First-principles data

At the DFT (r2SCAN) level, Au2Pd15La2 [R-3m] shows an ε_2 at 0.5 eV excluding the intraband (Drude) term of 86, an ε_2 at 0.75 eV excluding the intraband (Drude) term of 52, an ε_2 at 1 eV excluding the intraband (Drude) term of 40, an ε_2 at 1.25 eV excluding the intraband (Drude) term of 28, an ε_2 at 1.5 eV excluding the intraband (Drude) term of 23 and an ε_2 at 2 eV excluding the intraband (Drude) term of 19. According to DFT (r2SCAN), BaPoO3 [P2_1/m] has a m_e* of 1.20 m₀. At the DFT (r2SCAN) level, Au4Mg2Ca3 [C2/m] shows an average Bader volume of Ca of 14.6 Å3, an average Bader volume of Mg of 8.0 Å3 and an average Bader volume of Au of 38.3 Å3. At the r2SCAN+rVV10 level, BiSbSe3 [Pnma] shows a m*_DOS (electrons) of 0.46 m₀, an effective conduction band density of states (300 K) of 7.9e+18 per cm³, a ΔE to next CB of 0.00 eV, a hole mass of 0.85 m₀, a valence-band density-of-states effective mass of 3.1 m₀ and an effective valence band density of states (300 K) of 1.4e+20 per cm³. According to DFT (r2SCAN), Pr8C8Cl5 [P2_1/c] has a formation enthalpy of -1.18 eV atom⁻¹. According to DFT (r2SCAN), Pd7ZnP2 [I4/mmm] has an ε_2 at 0.5 eV excluding the intraband (Drude) term of 52, an ε_2 at 0.75 eV excluding the intraband (Drude) term of 25, an ε_2 at 1 eV excluding the intraband (Drude) term of 30, an ε_2 at 1.25 eV excluding the intraband (Drude) term of 30, an ε_2 at 1.5 eV excluding the intraband (Drude) term of 28 and an ε_2 at 2 eV excluding the intraband (Drude) term of 18. At the DFT (r2SCAN) level, HfScCa2P4 [P2/m] shows a computed E_g^SOC of 0.00 eV. According to r2SCAN+U, Li2Fe3(P2O7)2 [P21/c] has an elastic modulus c11 of 141 GPa, an elastic modulus c12 of 51.4 GPa, an elastic modulus c13 of 49.8 GPa, an elastic modulus c22 of 132 GPa, an elastic modulus c23 of 59.8 GPa and an elastic modulus c33 of 132 GPa. At the DFT (r2SCAN) level, Au9Ca3Si2 [Pnnm] shows a DOS at E_F of 0.33 per eV per atom. At the r2SCAN+rVV10 level, Bi2AgF12 [P-1] shows an average Bader volume of Ag of 14.7 Å3, an average Bader volume of Bi of 11.8 Å3 and an average Bader volume of F of 14.6 Å3. According to DFT (r2SCAN), Zr3TiN4 [Pm-3m] has a computed band-gap energy of 0.00 eV. According to DFT (r2SCAN), Pd4LaSi12 [Im-3] has a bulk modulus B of 125 GPa. According to DFT (r2SCAN), MnVSb [F-43m] has an orbital-resolved DOS at E_F for V 3d (eV⁻¹ per V atom) of 0.63, an orbital-resolved DOS at E_F for Mn 3d (eV⁻¹ per Mn atom) of 0.39, an orbital-resolved DOS at E_F for Sb 5s (eV⁻¹ per Sb atom) of 0.007 and an orbital-resolved DOS at E_F for Sb 5p (eV⁻¹ per Sb atom) of 0.12. According to r2SCAN+rVV10, Zr3Sn2Se8 [C2/m] has a formation enthalpy of -1.15 eV atom⁻¹. According to DFT (r2SCAN), Ni9CoCr2 [P4/mmm] has an intraband plasma frequency of 3.31 eV, a root-mean-square Fermi velocity of 1.91 ×10⁵ m/s, a ρ·λ of 10.6 ×10⁻¹⁶ Ω m², an ω_p,min of 2.45 eV, a maximum plasma frequency of 3.67 eV and a ρλ product along the best axis of 8.74 ×10⁻¹⁶ Ω m². At the DFT (r2SCAN) level, Pd6HfLa [P4/mmm] shows a CIE 1976 lightness of 81, a CIELAB a* of -3, a CIELAB b* of 0.00 and a C* value in CIELAB color space of 3. At the DFT (r2SCAN) level, Pt4IrRh5 [P4/mmm] shows a d ln M/d ln V of 8.48 and a bulk modulus B of 273 GPa. According to r2SCAN+rVV10, Y2SbSe [Pmmn] has a DOS at E_F of 0.33 per eV per atom. According to hybrid DFT (HSE06), HgSrF4 [P4/mmm] has a computed smallest direct gap of 4.37 eV, a computed E_g^SOC of 4.14 eV and a computed spin-orbit-corrected direct band-gap energy of 4.14 eV. At the DFT (r2SCAN) level, Ga2AcBO6 [C2/c] shows a number of electrons in occupied 5f states per Ac atom of 0.4, a centre of gravity of the occupied Ac 5f states with respect to the top of the valence band of -2.03 eV, a number of electrons in occupied 2p states per B atom of 1.0, a centre of gravity of the occupied B 2p states with respect to the top of the valence band of -4.69 eV, a number of electrons in occupied 2p states per O atom of 4.9 and a centre of gravity of the occupied O 2p states with respect to the top of the valence band of -2.07 eV. At the DFT (r2SCAN) level, Au2RhZr [I4/mmm] shows a ⟨q_Bader⟩(Zr) of 1.82 e, a ⟨q_Bader⟩(Rh) of -0.62 e and a ⟨q_Bader⟩(Au) of -0.60 e. At the DFT (r2SCAN) level, Al2CuSc [Cmcm] shows an ε_2 at 0.5 eV excluding the intraband (Drude) term of 33, an ε_2 at 0.75 eV excluding the intraband (Drude) term of 31, an ε_2 at 1 eV excluding the intraband (Drude) term of 41, an ε_2 at 1.25 eV excluding the intraband (Drude) term of 36, an ε_2 at 1.5 eV excluding the intraband (Drude) term of 32 and an ε_2 at 2 eV excluding the intraband (Drude) term of 25. At the hybrid DFT (HSE06) level, Fe2BaI8 [C2/m] shows a computed band-gap energy of 2.15 eV. At the DFT (r2SCAN) level, Cu2NdSi2 [I4/mmm] shows a Re ε_r at 633 nm wavelength of 0.46 and an imaginary dielectric function ε_2(633 nm) of 20. At the r2SCAN+rVV10 level, La3P2S [Immm] shows an intraband plasma frequency of 3.73 eV, a root-mean-square Fermi velocity of 7.11 ×10⁵ m/s, a ρ·λ of 25.5 ×10⁻¹⁶ Ω m², an ω_p,min of 3.38 eV, a maximum plasma frequency of 3.93 eV and a ρλ product along the best axis of 23.3 ×10⁻¹⁶ Ω m². According to r2SCAN+rVV10, Cs2KGaCl6 [Fm-3m] has a minimum Ga–Cl interatomic distance of 2.37 angstrom, a minimum K–Cl interatomic distance of 2.93 angstrom and a minimum Cs–Cl interatomic distance of 3.76 angstrom. According to r2SCAN+SOC, ThAuRbTe3 [Cmcm] has a valence-band spin splitting of 0.00 meV, a valence-band spin-splitting coefficient α of 0.00 eV Å, a conduction-electron spin splitting of 0.00 meV and a conduction-band spin-splitting constant α of 0.00 eV Å. At the hybrid DFT (HSE06) level, Zr2VSe4 [C2/m] shows a computed band-gap energy of 0.00 eV. At the DFT (r2SCAN) level, AuLa2O4 [I4/mmm] shows a 400–700 nm absorption cross section per volume of a sphere in water in the small-particle limit of 3.0 μm²/μm³ and a 700–1350 nm absorption cross section per volume of a sphere in water in the small-particle limit of 31 μm²/μm³. According to DFT (r2SCAN), Sn4Ca3 [Immm] has a Re ε_r at 633 nm wavelength of 9.8 and an imaginary dielectric function ε_2(633 nm) of 15. According to r2SCAN+rVV10 shifted to the HSE06 gap, Y2CaTe4 [Cmcm] has a n(0) of 2.81, an optical dielectric constant of 7.91, a n(589 nm) of 3.20, a long-wavelength Δn of 0.062, a Δn at 589 nm of 0.139 and an energy at which direct absorption first reaches 1 per micrometre of 1.78 eV. At the r2SCAN+rVV10 shifted to the HSE06 gap level, ZrNa2Cl6 [R-3] shows an energy at which direct absorption first reaches 1 per micrometre of 4.98 eV, a computed E_onset − E_g of 0.07 eV, an energy at which direct absorption first reaches 10 per micrometre of 5.14 eV, a linear absorption coefficient (direct transitions, 589 nm) of 0.00 per μm and an ideal solar conversion efficiency of a 0.5 micron thick PV cell without phonon-assisted absorption of 0.0 %.